crystal	space group	method	vibrational Helmholtz energy A_vib at 50 K [meV per atom]	vibrational Helmholtz energy A_vib at 100 K [meV per atom]	vibrational Helmholtz energy A_vib at 200 K [meV per atom]	vibrational Helmholtz energy A_vib at 298 K [meV per atom]	vibrational Helmholtz energy A_vib at 600 K [meV per atom]	vibrational Helmholtz energy A_vib at 1000 K [meV per atom]
LiHgPS4	#82	r2SCAN meta-GGA	45	40	22	-5	-129	-350
CsCl-type thallium iodide	#221	r²SCAN+rVV10	3	-13	-62	-123	-356	-726
AlB2-type chromium diboride	#191	r2SCAN meta-GGA	96	96	92	83	24	-105
Ca2(BO3)Cl	P21/c	r2SCAN meta-GGA	77	76	66	49	-37	-205
CoPd2Te2	#72	r2SCAN meta-GGA	25	19	-4	-39	-190	-449
RbLi(NH2)2	#62	r²SCAN+rVV10	175	173	165	150	77	-64
MnFeB2	#38	r2SCAN meta-GGA	79	78	73	62	-7	-152
Be2Ge2AsP3	#5	r2SCAN meta-GGA	59	58	48	30	-62	-240